Ti<sub>2</sub>Rh<sub>6</sub>B [#225], neutral B antisite on the Rh site, vs. pure elements, 36 atoms/cell by GGA-PBEsol (remark: doubtful) -> formation energy 1.1 eV
Sc5SiTe5 [P-1], Se substituting for Te (site 3 of 3), 1 in 15 by r²SCAN -> lattice constant a 5.774 Å, lattice constant b 7.088 Å, lattice constant c 8.154 Å, mean distance from the doped site to its 5 nearest neighbours 2.828 Å, change in volume per atom -1.187 %
IrRh<sub>5</sub>Al<sub>8</sub> [#10] by r²SCAN -> mean distance from Ir to its 11 nearest neighbours 2.694 Å, mean distance from Rh to its 11 nearest neighbours 2.663 Å
Mg<sub>2</sub>Zn<sub>3</sub>S<sub>4</sub>Se [#8], neutral S vacancy defect (site 2 of 4), vs. pure elements, 30 atoms/cell by r²SCAN -> formation energy 4.2 eV
In<sub>4</sub>Ga<sub>2</sub>P<sub>5</sub>As [#8], neutral In vacancy defect (site 1 of 4), vs. pure elements, 36 atoms/cell by r²SCAN+D3(BJ) (remark: doubtful: it includes the strain energy of another functional's geometry) -> formation energy 4.1 eV
(1 0 0)-oriented Au<sub>2</sub>CuIn surface [#139], slab thickness = 4.2 Å by BEEF-vdW (remark: doubtful: it includes the strain energy of another functional's geometry) -> surface energy 0.6 J/m2
Cd6S2Se3Te [Cm], As substituting for Se (site 2 of 3), 1 in 9 by HSE -> theoretical widest gap near the Fermi level 1.093 eV, theoretical gap between filled and empty levels 0.000 eV
Nb4Co3Ni5 [Amm2] by PET-OMat-S (machine-learned potential) -> shear modulus (Hill average) 80.82 GPa, Young's modulus (Hill average) 213.1 GPa, highest zone-centre vibration of the computed cell 373.9 cm⁻¹, energy of mixing from NbCo2 and NbNi2 in the P63/mmc structure 9.421 meV/atom, Poisson's ratio (Hill average) 0.318, longitudinal speed of sound in a polycrystal 5.795 km/s
MgCdSeTe [R3m], (11-20) surface, 6.6 Å film by GGA-PBEsol -> ionization potential 5.6 eV
(1 0 0)-oriented BaPt<sub>2</sub>GeBi surface [#11], slab thickness = 19.1 Å by HSE -> density of states within about 0.2 eV of the Fermi level 0.371 states/eV per atom
RuIr2Co2, (0001) film, about 10 Å thick (on the ordered crystal's own axes) by BEEF-vdW -> magnetic moment 0.7 μB/atom
(1 1 0)-oriented TaCuZn<sub>2</sub> surface [#99], slab thickness = 5.9 Å by r²SCAN -> density of states within about 0.2 eV of the Fermi level 0.424 states/eV per atom